First-principles data

| Compound | Case | Functional | Remark | Result |
|---|---|---|---|---|
| aqueous Si–Ge oxidation reaction between H2O2 and the SiH2F–GeH3 molecular cluster model of SiGe | stepwise oxidation mechanism, 3 additional explicit waters, etchant concentration 1 mol/L | LC-ωPBE-D3(BJ)/SMD//B3LYP-D4 | this method missed its lab check | Gibbs energy change ΔG for forming the prereaction complex from the separated reactants at 25 °C 23.0 kJ/mol; G_rel of the 1st TS (Si–O formation with 2-fold H transfer, 25 °C, separated reactants as reference) 46.9 kJ/mol; relative Gibbs energy of the intermediate adduct (25 °C, separated reactants taken as zero) 45.7 kJ/mol; Gibbs energy of the second transition state relative to the separated reactants (Ge-O forms, Si-Ge breaks, O-O breaks and 2 H transfers, 25 °C) 102.7 kJ/mol; ΔG(separated reactants → product complex) at 25 °C -430.4 kJ/mol |
| scission of the Si-N bond of Si(NH2)2(OH)-NHSiH3 (a Si3N4 model cluster) by HF2⁻ in aqueous solution | associative attack at 1 molar etchant, with 3 more water molecules included explicitly | PBE0-D3(BJ)/SMD//B3LYP-D4 | this method missed its lab check | Gibbs energy change ΔG for forming the prereaction complex from the separated reactants at 25 °C 9.9 kJ/mol; ΔG of TS1 for Si-F bond formation at 25 °C with respect to the separate reactants 40.5 kJ/mol; relative Gibbs energy of intermediate 1 (adduct, 25 °C, separated reactants = 0) -29.2 kJ/mol; G(INT2, adduct) − G(separated reactants) at 25 °C 45.5 kJ/mol; ΔG(INT3, adduct) vs. separated reactants at 25 °C 13.3 kJ/mol; ΔG(separated reactants → product complex) at 25 °C -39.4 kJ/mol |
| aqueous cleavage of the Si-O bond of Si(OH)3-OH by HO2⁻ (keeping its O-O bond) | associative attack at 1 molar etchant, with 3 more water molecules included explicitly | DLPNO-CCSD(T)/CBS//B3LYP-D4 plus ωB97M-V/SMD solvation | this method missed its lab check | Gibbs energy change ΔG for forming the prereaction complex from the separated reactants at 25 °C -8.3 kJ/mol; ΔG of TS1 for Si-O bond formation at 25 °C with respect to the separate reactants 30.1 kJ/mol; relative Gibbs energy of the intermediate adduct (25 °C, separated reactants taken as zero) 9.6 kJ/mol; G_rel of transition state 2 (H transfer and Si–O bond rupture, 25 °C, zero at the isolated reactants) 51.3 kJ/mol; ΔG(separated reactants → product complex) at 25 °C 3.0 kJ/mol |
| the aqueous cleavage of the Si-Si bond of SiH2(SiH3)-SiH3 (a cluster model of silicon) by OH⁻ with N(CH3)4⁺ | 3 further explicit waters, etchant at 1 mol/L, its parts already together, associative path | PBE0-D3(BJ)/SMD//B3LYP-D4 | this method missed its lab check | Gibbs energy change ΔG for forming the prereaction complex from the separated reactants at 25 °C 28.4 kJ/mol; ΔG of TS1 for Si-O bond formation at 25 °C with respect to the separate reactants 50.2 kJ/mol; relative Gibbs energy of intermediate 1 (adduct, 25 °C, separated reactants = 0) 30.5 kJ/mol; second-intermediate free energy referenced to the free reactants (bond broken, entering group bonded to the centre, 25 °C) 38.7 kJ/mol; ΔG(separated reactants → product complex) at 25 °C -51.0 kJ/mol |